LAK on r2SCAN geometries gives an O atom (bonded to 1 In, 1 Ga and 2 Zn at 1.93 to 2.29 Å) in amorphous In-Ga-Zn oxide (In:Ga:Zn = 1:2:1) (defect-free, quenched sample 2) (remark: such values missed their lab check; a learned potential made the glass; the sign means little, as η is near 1) a quadrupole coupling C_Q of ¹⁷O of -2.10 MHz.

r2SCAN with spin–orbit coupling + Boltzmann transport with a constant relaxation time predicts that ThCr2Si2-type BaRh$_{2}$As$_{2}$ (r2SCAN structure) (remark: the same calculation in r2SCAN missed its lab check on Hall coefficients for a constant mean free path; the mean Hall coefficient's sign depends on the scattering that is assumed) has an ordinary weak-field Hall coefficient at 295 K (negative if electron-like) (field along a) of 0.224 ×10⁻¹⁰ m³/C, an ordinary weak-field Hall coefficient at 295 K (negative if electron-like) (field along c) of 0.167 ×10⁻¹⁰ m³/C and an ordinary weak-field Hall coefficient at 295 K (negative if electron-like) (averaged over directions) of 0.205 ×10⁻¹⁰ m³/C.

harmonic transition-state theory on rev-vdW-DF2 predicts that the surface reaction MoOCl$_{2}$(ads) → MoCl$_{2}$(ads) + O(ads) on the Mo/N-terminated (001) plane of β-Mo$_{2}$N (remark: this method missed its lab check on barriers) has a log10 of the forward rate constant in s⁻¹ (200 °C) of 2.0, a log10 of the forward rate constant in s⁻¹ (300 °C) of 3.9, a log10 of the forward rate constant in s⁻¹ (400 °C) of 5.2 and a log10 of the backward rate constant in s⁻¹ (300 °C, per site at unit coverages) of 7.4.

HISS predicts that an oxygen interstitial defect ($\mathrm{O_{i}}$) in 4H-SiC (net spin 1 μB at charge -1 and 0 μB at charge -2, in a metastable form at charge -1) (remark: one charge is never the lowest (negative U); this method missed its lab check) has a transition level above valence band (-1/-2) of 1.14 eV and a transition level below conduction band (-1/-2) of 2.55 eV.

r2SCAN ΔSCF gives an O atom (bonded to 3 Hf at 1.96 to 2.22 Å; 3.6 Å into the monoclinic HfO2(001) from the electrode's outer plane) in a stack of monoclinic-phase HfO$_{2}$(001) capacitor with TaN(001) electrodes (remark: atoms' shifts narrowly missed their lab check; one small model of the interface; the stack has a lower, rebuilt form; the oxide's binding energies are probably too high) a core-level O 1s binding energy (from the Fermi level, calibrated to one measured line) of 531.98 eV.

r2SCAN+rVV10 gives the Ag(100) surface carrying 12.0 adsorbed bromine atoms per nm², with no termination before adsorption (1.33 nm² cell) (remark: a rebuilt layer, which a real surface needn't reach; from a provisional projection) a mean Br-Ag ICOHP (added Br bonded to 4 Ag) of -0.90 eV and a mean Br-Ag bond order ICOBI (added Br bonded to 4 Ag) of 0.16.

r2SCAN+rVV10//rev-vdW-DF2 gives Al(CH$_{3}$)$_{2}$Br on Mo(321) (remark: the same calculation in rev-vdW-DF2 missed its lab check on binding energies; some starts fell apart, so it may be short-lived) a harmonic free energy of adsorption at 10 Pa (200 °C) of -1.86 eV, a harmonic free energy of adsorption at 10 Pa (300 °C) of -1.57 eV and a harmonic free energy of adsorption at 10 Pa (400 °C) of -1.28 eV.

PBEsol on HSE06 geometries predicts that a tantalum interstitial defect ($\mathrm{Ta_{i}}$) in beta-Si$_{3}$N$_{4}$ (space group P6$_{3}$/m, hexagonal) (charge +2, spin 3/2, about S6 symmetry, nucleus: Si with 4 N at 1.72 to 1.74 Å, 4.55 Å from the atom with the most spin, mean of 6 alike) (remark: the isotropic part lacks core polarization) has an isotropic ²⁹Si hyperfine coupling a of -0.64 MHz and an axial ²⁹Si hyperfine coupling b (A∥ = a + 2b) of 0.14 MHz.

LAK on r2SCAN geometries predicts that a Ga atom (bonded to 4 O; 3.03 Å from the defect) at an O vacancy holding two H (charge 0; as two H on metals; the missing O was bonded to 3 In; nearest metals In at 2.0 Å, In at 2.2 Å, In at 2.3 Å, Ga at 3.0 Å and Zn at 3.1 Å) in amorphous In-Ga-Zn-O (In:Ga:Zn = 4:2:3) (remark: such values missed their lab check; a learned potential made the glass) has a quadrupole coupling C_Q of ⁷¹Ga of 8.2 MHz.

r2SCAN+rVV10 gives atomic O adsorbed on bare Ru(0001) (coverage 0.99 per nm²) a deformation energy of the surface of 0.27 eV, an interaction energy of the deformed adsorbate and surface of -6.27 eV, a nonlocal dispersion term of the adsorption energy of -0.11 eV, a zero-point energy change on adsorption of 0.08 eV and a highest harmonic wavenumber of the adsorbate of 517 cm-1.

rev-vdW-DF2//r2SCAN+rVV10 predicts that a neutral Ge atom on Si's site in H-covered Si(111) (1.15 nm² cell) (remark: r2SCAN+rVV10 missed its lab check) has a segregation energy from the eighth atomic layer to the top atomic layer (negative if favourable) of 0.11 eV, a segregation energy from the eighth atomic layer to the second atomic layer (negative if favourable) of 0.00 eV, a segregation energy from the eighth atomic layer to the third atomic layer (negative if favourable) of 0.00 eV and a segregation energy from the eighth atomic layer to the fourth atomic layer (negative if favourable) of 0.00 eV.

RPBE gives a substitutional lithium impurity ($\mathrm{Li_{Ta}}$) in bcc Ta (remark: the same calculation in PBEsol missed its lab check) a relaxation volume of -2.9 Å³, a slope of the formation energy with tensile biaxial strain in the (110) plane of 33 meV/% and a slope of the formation energy with tensile strain under uniaxial stress along [100] of 8 meV/%.